First-principles data

Calculations on V_Ge near the interface of SiO₂ on strain-relaxed Si₀.₂₅Ge₀.₇₅(001) (3.3 angstroms inside the Si₀.₂₅Ge₀.₇₅ from interface 2, at a site with 3 Ge and 1 Si bonds) with TASK (remark: one site in one model; a metastable level in HSE06; the defect moves or rebonds away from this site; its rebonding leaves an atom further out short of a bond; not converged with the cell's size; the same calculation in HSE06 missed its lab check) yield a transition level above valence band of Si0.25Ge0.75 (-3/-4) of 0.59 eV.